First-principles data

SOGGA predicts that a neutral Cd vacancy (next to 1 Se and 3 Te) in Cd3Hg2SeTe4 [R3m] (40-atom cell, from the pure elements) (remark: doubtful: it includes the strain energy of another functional's geometry) has a formation energy of 2.50 eV.
vdW-DF3-opt1 gives the (001) surface of Ba2Si [Pnma] (19.9 Å film) a computed band gap of 0.00 eV.